Simulation summary

At the DFT-r2SCAN level, an O atom (bonded to 3 In and 1 Zn; 2.92 Å from the defect) at an O vacancy with two H 4.3 Å away (charge 0; as two H on metals; the missing O was bonded to 4 In; the metals nearest to the vacant site are In at 2.2 Å, In at 2.7 Å, In at 2.7 Å, In at 2.9 Å and Zn at 3.0 Å) in In-Zn-O in the amorphous phase (In:Zn at. ratio 1:2) (remark: not checked against measurements; a learned potential made the glass; includes a lasting rearrangement of the glass; with the core hole its sign may differ) shows an O 1s binding energy shift in the initial-state approximation, relative to the O mean in the pristine film of 0.12 eV and an initial-state O 1s core-level binding energy shift relative to the same atom in the defect-free structure of 0.13 eV. According to DFT-r2SCAN, an O atom (bonded to 3 In and 1 Ga; 3.64 Å from the defect) at interstitial H (charge -1; as H on metal; nearest metals Ga at 1.7 Å, In at 2.2 Å, In at 2.8 Å, Ga at 2.9 Å and Ga at 3.1 Å) in In-Ga-O in the amorphous phase (In:Ga at. ratio 2:1) (remark: not checked against measurements; a learned potential made the glass; the structure isn't a minimum in HSE06; usually not the lowest form at this charge; without the cell's charged background, about 0.2 eV higher per unit of positive charge; with the core hole its sign may differ) has an O 1s binding energy shift in the initial-state approximation, relative to the O mean in the pristine film of 0.14 eV and an initial-state O 1s core-level binding energy shift relative to the same atom in the defect-free structure of 0.07 eV. According to DFT-r2SCAN, an O atom (bonded to 3 In and 1 Zn; 3.49 Å from the defect) at interstitial H (charge -1; as a hydroxyl; nearest metals Ga at 2.5 Å, In at 2.7 Å, In at 3.0 Å, Ga at 3.1 Å and Zn at 3.1 Å) in non-crystalline In–Ga–Zn oxide with [In]:[Ga]:[Zn] = 1:2:1 (remark: not checked against measurements; a learned potential made the glass; it may ionize in a larger cell; metals trap two of the electrons, and in HSE06 such forms are almost never as stable as charge +1; without the cell's charged background, about 0.2 eV higher per unit of positive charge; with the core hole its sign may differ) has an O 1s binding energy shift in the initial-state approximation, relative to the O mean in the pristine film of 0.23 eV and an initial-state O 1s core-level binding energy shift relative to the same atom in the defect-free structure of -0.06 eV. At the DFT-r2SCAN level, an O atom (bonded to 1 In and 3 Zn; to 1 In and 4 Zn without the defect; 3.22 Å from the defect) at an O vacancy with one H 3.9 Å away (charge -1; as H on metal; the missing O was bonded to 1 In and 3 Zn; the metals nearest to the vacant site are Zn at 1.5 Å, Zn at 1.7 Å, Zn at 1.8 Å, Zn at 2.6 Å and Zn at 2.9 Å) in In-Zn-O in the amorphous phase (In:Zn at. ratio 1:3) (remark: not checked against measurements; a learned potential made the glass; metals trap two of the electrons, and in HSE06 such forms are almost never as stable as charge +1; without the cell's charged background, about 0.2 eV higher per unit of positive charge; with the core hole its sign may differ) shows an O 1s binding energy shift in the initial-state approximation, relative to the O mean in the pristine film of -0.09 eV and an initial-state O 1s core-level binding energy shift relative to the same atom in the defect-free structure of 0.05 eV. At the DFT-r2SCAN level, an O atom (neighbours Ga at 1.85 Å (which has 4 O), Ga at 1.87 Å (4 O), In at 2.28 Å (6 O); 2.34 Å from the defect) at an O vacancy holding one H (charge +1; as H on metal; the missing O was bonded to 1 In and 2 Ga; nearest metals Ga at 1.9 Å, In at 2.3 Å, Ga at 2.5 Å, Ga at 2.8 Å and Ga at 3.5 Å) in amorphous In-Ga oxide (In:Ga = 1:2) (remark: not checked against measurements; a learned potential made the glass; without the cell's charged background, about 0.2 eV higher per unit of positive charge; with the core hole its sign may differ) shows an O 1s binding energy shift in the initial-state approximation, relative to the O mean in the pristine film of 0.08 eV and an initial-state O 1s core-level binding energy shift relative to the same atom in the defect-free structure of 0.62 eV. At the DFT-r2SCAN level, an O atom (bonded to 4 In; 2.69 Å from the defect) at interstitial H (charge -1; as H on metal; nearest metals In at 1.8 Å, In at 1.9 Å, In at 3.0 Å, In at 3.5 Å and Zn at 3.6 Å) in In-Zn-O in the amorphous phase (In:Zn at. ratio 5:1) (remark: not checked against measurements; a learned potential made the glass; usually not the lowest form at this charge; without the cell's charged background, about 0.2 eV higher per unit of positive charge; with the core hole its sign may differ) shows an O 1s binding energy shift in the initial-state approximation, relative to the O mean in the pristine film of 0.43 eV and an initial-state O 1s core-level binding energy shift relative to the same atom in the defect-free structure of -0.04 eV. According to DFT-r2SCAN, an O atom (bonded to 3 Ga; 2.86 Å from the defect) at interstitial H (charge -1; as H on metal; nearest metals Ga at 1.6 Å, Zn at 1.8 Å, Ga at 2.8 Å, Ga at 2.9 Å and Ga at 3.0 Å) in non-crystalline In–Ga–Zn oxide with [In]:[Ga]:[Zn] = 1:4:1 (remark: not checked against measurements; a learned potential made the glass; usually not the lowest form at this charge; without the cell's charged background, about 0.2 eV higher per unit of positive charge; with the core hole its sign may differ) has an O 1s binding energy shift in the initial-state approximation, relative to the O mean in the pristine film of 0.40 eV and an initial-state O 1s core-level binding energy shift relative to the same atom in the defect-free structure of -0.24 eV. According to DFT-r2SCAN, an O atom (bonded to 4 Zn; 3.78 Å from the defect) at an O vacancy holding one H (charge +1; as H on metal; the missing O was bonded to 5 Zn; nearest metals Zn at 2.1 Å, Zn at 2.1 Å, Zn at 2.4 Å, Zn at 2.4 Å and Zn at 2.8 Å) in Ga-Zn-O in the amorphous phase (Ga:Zn at. ratio 1:5) (remark: not checked against measurements; a learned potential made the glass; without the cell's charged background, about 0.2 eV higher per unit of positive charge; with the core hole its sign may differ) has an O 1s binding energy shift in the initial-state approximation, relative to the O mean in the pristine film of 0.21 eV and an initial-state O 1s core-level binding energy shift relative to the same atom in the defect-free structure of 0.24 eV. At the DFT-r2SCAN level, an O atom (bonded to 1 In and 2 Ga; 3.12 Å from the defect) (the higher in shift of 2 such) at interstitial H (charge -1; as a hydroxyl; nearest metals Ga at 2.4 Å, In at 2.6 Å, Ga at 2.7 Å, Ga at 2.9 Å and Ga at 2.9 Å) in In-Ga-O in the amorphous phase (In:Ga at. ratio 1:5) (remark: not checked against measurements; a learned potential made the glass; metals trap two of the electrons, and in HSE06 such forms are almost never as stable as charge +1; without the cell's charged background, about 0.2 eV higher per unit of positive charge; with the core hole its sign may differ) shows an O 1s binding energy shift in the initial-state approximation, relative to the O mean in the pristine film of -0.05 eV and an initial-state O 1s core-level binding energy shift relative to the same atom in the defect-free structure of 0.30 eV. At the DFT-r2SCAN level, an O atom (neighbours In at 2.13 Å (which has 5 O), In at 2.17 Å (6 O), In at 2.33 Å (4 O), In at 2.33 Å (6 O); 2.11 Å from the defect) at an O vacancy holding one H (charge -1; as H on metal; the missing O was bonded to 3 In and 1 Ga; nearest metals In at 1.9 Å, In at 2.0 Å, Ga at 2.1 Å, In at 2.7 Å and Ga at 3.7 Å) in In-Ga-O in the amorphous phase (In:Ga at. ratio 3:1) (remark: not checked against measurements; a learned potential made the glass; it may ionize in a larger cell; metals trap two of the electrons, and in HSE06 such forms are almost never as stable as charge +1; without the cell's charged background, about 0.2 eV higher per unit of positive charge; with the core hole its sign may differ) shows an O 1s binding energy shift in the initial-state approximation, relative to the O mean in the pristine film of 0.13 eV and an initial-state O 1s core-level binding energy shift relative to the same atom in the defect-free structure of -0.37 eV. According to DFT-r2SCAN, an O atom (bonded to 1 Ga and 2 Zn; 3.40 Å from the defect) (the higher in shift of 2 such) at an O vacancy holding one H (charge -1; as H on metal; the missing O was bonded to 1 Ga and 3 Zn; nearest metals Zn at 1.7 Å, Ga at 1.7 Å, Zn at 1.8 Å, Zn at 2.1 Å and Zn at 3.7 Å) in Ga-Zn-O in the amorphous phase (Ga:Zn at. ratio 1:1) (remark: not checked against measurements; a learned potential made the glass; it may ionize in a larger cell; metals trap two of the electrons; without the cell's charged background, about 0.2 eV higher per unit of positive charge; with the core hole its sign may differ) has an O 1s binding energy shift in the initial-state approximation, relative to the O mean in the pristine film of -0.32 eV and an initial-state O 1s core-level binding energy shift relative to the same atom in the defect-free structure of -0.25 eV. At the DFT-r2SCAN level, an O atom (of a hydroxyl; neighbours Zn at 1.94 Å (which has 4 O), In at 2.29 Å (5 O), In at 2.33 Å (6 O); H at 0.969 Å; 0.97 Å from the defect) at interstitial H (charge +1; as a hydroxyl; nearest metals Zn at 2.3 Å, Zn at 2.5 Å, In at 2.6 Å, In at 2.8 Å and In at 2.8 Å) in non-crystalline In–Ga–Zn oxide with [In]:[Ga]:[Zn] = 3:1:1 (remark: not checked against measurements; a learned potential made the glass; includes a lasting rearrangement of the glass; without the cell's charged background, about 0.2 eV higher per unit of positive charge; with the core hole its sign may differ) shows an O 1s binding energy shift in the initial-state approximation, relative to the O mean in the pristine film of 0.50 eV and an initial-state O 1s core-level binding energy shift relative to the same atom in the defect-free structure of 0.02 eV. At the DFT-r2SCAN level, an O atom (bonded to 4 In; 3.12 Å from the defect) at an O vacancy (charge 0; the missing O was bonded to 1 In and 2 Zn; nearest metals Zn at 1.7 Å, In at 1.8 Å, Zn at 2.4 Å, In at 3.5 Å and In at 3.5 Å) in In-Zn-O in the amorphous phase (In:Zn at. ratio 2:1) (remark: not checked against measurements; a learned potential made the glass; includes a lasting rearrangement of the glass; with the core hole its sign may differ) shows an O 1s binding energy shift in the initial-state approximation, relative to the O mean in the pristine film of -0.02 eV and an initial-state O 1s core-level binding energy shift relative to the same atom in the defect-free structure of -0.25 eV. According to DFT-r2SCAN, an O atom (bonded to 2 Ga and 1 Zn; 3.43 Å from the defect) at an O vacancy with one H 2.4 Å away (charge -1; as H on metal; the missing O was bonded to 2 Ga and 1 Zn; the metals nearest to the vacant site are Ga at 1.5 Å, Zn at 1.7 Å, Ga at 2.1 Å, Ga at 2.6 Å and Ga at 2.9 Å) in amorphous Ga-Zn oxide (Ga:Zn = 5:1) (remark: not checked against measurements; a learned potential made the glass; metals trap two of the electrons; without the cell's charged background, about 0.2 eV higher per unit of positive charge; with the core hole its sign may differ) has an O 1s binding energy shift in the initial-state approximation, relative to the O mean in the pristine film of 0.03 eV and an initial-state O 1s core-level binding energy shift relative to the same atom in the defect-free structure of 0.12 eV. According to DFT-r2SCAN, an O atom (bonded to 4 Zn; 3.96 Å from the defect) at an O vacancy (charge +2; the missing O was bonded to 1 Ga and 2 Zn; nearest metals Zn at 2.1 Å, Zn at 2.1 Å, Ga at 2.5 Å, Zn at 2.9 Å and Zn at 3.3 Å) in Ga-Zn-O in the amorphous phase (Ga:Zn at. ratio 1:2) (remark: not checked against measurements; a learned potential made the glass; includes a lasting rearrangement of the glass; without the cell's charged background, about 0.2 eV higher per unit of positive charge; with the core hole its sign may differ) has an O 1s binding energy shift in the initial-state approximation, relative to the O mean in the pristine film of 0.23 eV and an initial-state O 1s core-level binding energy shift relative to the same atom in the defect-free structure of -0.12 eV. At the DFT-r2SCAN level, an O atom (neighbours Ga at 1.85 Å (which has 4 O), In at 2.09 Å (5 O), In at 2.17 Å (5 O); 2.74 Å from the defect) at an O vacancy with one H 3.4 Å away (charge -1; as H on metal; the missing O was bonded to 2 In, 1 Ga and 1 Zn; the metals nearest to the vacant site are In at 1.5 Å, In at 1.8 Å, In at 2.6 Å, In at 2.8 Å and Ga at 3.4 Å) in non-crystalline In–Ga–Zn oxide with [In]:[Ga]:[Zn] = 2:3:1 (remark: not checked against measurements; a learned potential made the glass; metals trap two of the electrons, and in HSE06 such forms are almost never as stable as charge +1; without the cell's charged background, about 0.2 eV higher per unit of positive charge; with the core hole its sign may differ) shows an O 1s binding energy shift in the initial-state approximation, relative to the O mean in the pristine film of 0.45 eV and an initial-state O 1s core-level binding energy shift relative to the same atom in the defect-free structure of 0.72 eV.